| compound | symmetry | case | functional | remark | result |
|---|---|---|---|---|---|
| SiH3SiH2 adsorbed on the Si-terminated (110) face of Mo3Si after preadsorption of 3.7 PF3 species per nm² | - | 1.35 nm² cell | r2SCAN+rVV10//rev-vdW-DF2 | the same calculation in rev-vdW-DF2 missed its lab check on clean surfaces; the layer rearranges into a higher form than its reference, and a lower one may exist | formation energy (against SiH4(g) and H2(g)) -1.36 eV |
| Se2W | - | Se PKA, 2H polytype, bonded to 3 W, 150-atom cell at 0 K, at r2SCAN+rVV10's lattice, kicked about 3° off [0001], 47° from pointing at a bonded neighbour, on a line that passes 0.2 Å from the Se atom 3.3 Å ahead, one trajectory after a recoil of 42.8 eV | HSE06 on r2SCAN geometries | not checked against measurements; run without spin, though a magnetic state lies lower | energy stored in the relaxed damage 8.96 eV |
| hexagonal B2Ta | No. 191 | La diffusing by the vacancy mechanism, on Ta's site, paired with a vacancy of Ta | optB86b-vdW on r2SCAN geometries | not checked against measurements | solute-vacancy binding energy (positive if they attract) -0.01 eV |
| a-InGaZnO4 (6.9 OH/nm²) | - | band of the bend of OH bonded to Al and In (the higher in wavenumber of 2 such; one mode per cell) at the reacting site before the step O-AlCl2* + H2O → O-AlCl(OH)* + HCl (earlier: AlCl3 monomer binds at O-H and loses Cl as HCl), 1.2 nm² cell | PBEsol | not checked against measurements; one small patch, and a learned potential made the glass | infrared intensity (per cell, field normal to the surface) 6.0 km/mol |
| substitutional Sb on one Al site 5.7 Å below the Al-terminated NiAl(100) surface | - | - | RPBE on rescaled rev-vdW-DF2 geometries | the same calculation in rev-vdW-DF2 missed its lab check on pure metals; the clean slab may be magnetic | substitution energy (Sb taken from gaseous SbH3 minus 3/2 H2, Al returned to solid Al) 1.16 eV |
| α-cristobalite SiO2(101) slab bearing 4.9 single silanols (≡Si-OH) per square nanometer of surface | - | band of the antisymmetric Si-C stretch of CH3 bonded to Si (mixed with the rock of CH3 bonded to Si; skeletal bend at Si bonded to two C, N and O; one mode per cell) at the reacting site after the step O-H* + SiMe3(NEt2) → O-SiMe2(NEt2)* + CH4, 1.6 nm² cell | r2SCAN+rVV10 | the product may have lower forms | mean length of the stretching bonds 1.854 Å; Cartesian force constant between the bond's two atoms (along the bond) 15.6 eV/Å²; share of the named motion in the band 52 % |
| amorphous In-Ga-Zn oxide (In:Ga:Zn = 1:2:1) | - | nearest metal to an H on metal at an O vacancy holding one H (charge +1) | HSE06 ΔSCF on r2SCAN geometries | not checked against measurements; a learned potential made the glass; without the cell's charged background, about 0.2 eV higher per unit of positive charge; some sites include a lasting rearrangement of the glass | core-level Ga 2p binding-energy shift (relative to its element's mean in the defect-free film, mean over 18 sites where that is Ga) 0.06 eV; core-level Ga 2p binding-energy shift (relative to its element's mean in the defect-free film, lowest of 18 sites where that is Ga) -0.37 eV; core-level Ga 2p binding-energy shift (relative to its element's mean in the defect-free film, highest of 18 sites where that is Ga) 0.40 eV; core-level Ga 2p binding-energy shift (relative to its element's mean in the defect-free film, mean over the 15 sites where it's bonded to 3 O and 1 H) 0.07 eV; core-level Ga 2p binding-energy shift (relative to its element's mean in the defect-free film, mean over the 3 sites where it's bonded to 4 O and 1 H) -0.01 eV; core-level Zn 2p binding-energy shift (relative to its element's mean in the defect-free film, mean over 4 sites where that is Zn) 0.17 eV |
| nitrogen atom on ruthenium (0001) at a Me-amd precoverage of 3.1 per nm² | - | 1.59 nm² cell, Me-amd: N,N'-dimethylacetamidinate | RPBE//rev-vdW-DF2 | the same calculation in rev-vdW-DF2 missed its lab check on clean surfaces | formation energy (against NH3(g) and H2(g)) 0.26 eV |
| [Ce(C6H6NO6)(H2O)5] in aqueous solution | - | distorted capped square antiprismatic, doublet, ligand bound by 1 amine N and 3 carboxyl O; ligand, in any protonation state: nitrilotriacetate | B3LYP-D4/C-PCM with no outer waters | - | shortest bond length from Ce to the ligand's carboxyl O 2.452 Å; longest bond length from Ce to the ligand's carboxyl O 2.477 Å; bond length from Ce to the ligand's amine N 2.762 Å; shortest bond length from Ce to water 2.632 Å; longest bond length from Ce to water 2.708 Å |
| clean (101) face of TiO2 in the anatase structure | - | C atom (bonded to O and 2 C) of intact adsorbed acetone, coverage 0.86 per nm² | r2SCAN+rVV10 | - | bond length C-O 1.23 Å; bond length C-C 1.49 Å; height above the adsorbate-free surface's top heavy atom 2.0 Å |
| a single In adatom on Mg(0001) | - | - | r2SCAN+rVV10 | this method missed its lab check on barriers | hopping diffusion barrier in the easiest direction 0.017 eV |
| HfB2 | P6/mmm | C migration by the interstitial mechanism, in the fastest direction, within the (001) plane, under 1 bar each of CH4 and H2, as if the solution stayed dilute and no compound formed | PBEsol + harmonic transition-state theory on rescaled r2SCAN geometries and vibrations | not checked against measurements | log10 of the permeability in atoms/(m s) (100 °C) -73.2; log10 of the permeability in atoms/(m s) (400 °C) -28.2; log10 of the permeability in atoms/(m s) (800 °C) -7.1 |
| Si0.5Ge0.5(100)-(2×1), with one Cl on each dimer atom | - | C atom (in C5H5Mg; bonded to H, 2 C and Mg; one of 5 alike) of reacted MgCp2 (turned into C10H10ClMg (with Cl from the slab, on Cl and Si)), coverage 0.82 per nm² | r2SCAN+rVV10 | one random arrangement of the alloy; other products may be lower | bond length C-H 1.08 Å; bond length C-C 1.42 Å; bond length C-Mg 2.34 Å; height above the adsorbate-free surface's top heavy atom 4.1 Å |
| the reaction H2O* → OH* + H* on Ir(211) precovered with 1.6 (Cp) per nm² | - | 1.82 nm² cell | optB88-vdW//rev-vdW-DF2 | the same calculation in rev-vdW-DF2 missed its lab check on clean surfaces' barriers; any barrier to entering the layer is left out | energy of the transition state relative to the gas-phase reactant -0.05 eV |
| amorphous In-Zn oxide (In:Zn = 2:1) | - | O atom (of a hydroxyl; neighbours Zn at 1.99 Å (which has 4 O), In at 2.15 Å (5 O), Zn at 2.32 Å (5 O); H at 0.987 Å; 0.99 Å from the defect) at interstitial H (charge +1; as a hydroxyl; nearest metals Zn at 2.3 Å, Zn at 2.4 Å, In at 2.7 Å, Zn at 2.9 Å and In at 2.9 Å) | HSE06 on r2SCAN geometries | such values missed their lab check; a learned potential made the glass | quadrupole coupling C_Q of ¹⁷O -3.99 MHz; field-gradient asymmetry η 0.71 |
| interstitial H near the interface of SiO2 on relaxed Si0.5Ge0.5(001) | - | 1.0 Å into the amorphous SiO2 from interface 2, bonded to 1 Ge + 1 Si at charge +1, bonded to 1 Si at charge -1 | HISS | one site in one model; the same calculation in HSE06 missed its lab check | transition level above valence band of Si0.5Ge0.5 (+1/-1) 0.82 eV |